bare Al(111), Cl atom (in BCl2; bonded to B) of the adsorbed product of the step BCl3 → BCl2* + Cl*, coverage 0.91 per nm² by r²SCAN+rVV10 (remark: the product may have lower forms) → Cl-B bond distance 1.80 angstrom, vertical position with respect to the top non-H surface atom prior to adsorption 3.0 angstrom